* HfSnO₃ in R3̄, No. 148: r2SCAN+rVV10 V/N 17.0 Å³ per atom
* Ag14RhI3F12 in C2/m: r2SCANh V/N 16.5 Å³ per atom
* MgAu₂Ga in P6₃/mmc, No. 194: r²SCAN net spin moment 0.00 μB/atom
* Ba₄Te₃ in R3̄m, No. 166: r2SCAN+rVV10 B0 23 GPa
* LuScTi₄Ni₈Pd₁₀ in P4mm, No. 99, neutral missing Ti atom (v_Ti): r²SCAN vacancy-induced Δμ_tot 0.00 Bohr magnetons
* ScHf₈TiN₁₂ in C2/m, No. 12: LDA density 10.89 g/cm3, formation energy ΔEcp relative to the most competing phases 30 meV atom⁻¹, Fermi-level density of states 0.20 per eV per atom
* LiBeGa4As5 in I-4: r²SCAN E_f -0.45 eV atom⁻¹
* ordered CuNbSe₁.₅S₀.₅ in P2₁/c, No. 14: HSE theoretical band-gap energy 0.29 eV